DFT results

1. single Ti adatom on the Cu(100) surface: transition-state theory on PBEsol with r2SCAN+rVV10's prefactor (remark: the same calculation in r2SCAN+rVV10 missed its lab check on barriers; the prefactor is assumed, and may be tenfold off) rate per path of exchange with a surface atom (25 °C) 0.35 s⁻¹, rate per path of exchange with a surface atom (100 °C) 140 s⁻¹, rate per path of exchange with a surface atom (250 °C) 140000 s⁻¹, rate per path of exchange with a surface atom (400 °C) 6.1e+06 s⁻¹
2. lone Ru adatom on the Ag-alloyed W(110) surface, with Ag in 25% of top-layer sites: transition-state theory on PBEsol with r2SCAN+rVV10's prefactor (remark: not checked against measurements; the added element's arrangement is assumed; the prefactor is assumed, and may be tenfold off) rate per path of exchange with a surface atom (25 °C) 1.5e-15 s⁻¹, rate per path of exchange with a surface atom (100 °C) 5e-10 s⁻¹, rate per path of exchange with a surface atom (250 °C) 0.00096 s⁻¹, rate per path of exchange with a surface atom (400 °C) 2.9 s⁻¹
3. Mo self-adatom on Mo(110) with 25 at.% Mg in the outermost layer: transition-state theory on RPBE with r2SCAN+rVV10's prefactor (remark: not checked against measurements; the added element's arrangement is assumed; the prefactor is assumed, and may be tenfold off) rate per path of exchange with a surface atom (25 °C) 1.3e-17 s⁻¹, rate per path of exchange with a surface atom (100 °C) 1.4e-11 s⁻¹, rate per path of exchange with a surface atom (250 °C) 0.00010 s⁻¹, rate per path of exchange with a surface atom (400 °C) 0.66 s⁻¹
4. single Rh adatom on the Ta(100) surface: transition-state theory on r2SCAN+rVV10 (remark: this method missed its lab check on barriers; the prefactor is assumed, and may be tenfold off) rate per path of exchange with a surface atom (25 °C) 1.2e-25 s⁻¹, rate per path of exchange with a surface atom (100 °C) 3.9e-18 s⁻¹, rate per path of exchange with a surface atom (250 °C) 1.4e-09 s⁻¹, rate per path of exchange with a surface atom (400 °C) 7.8e-05 s⁻¹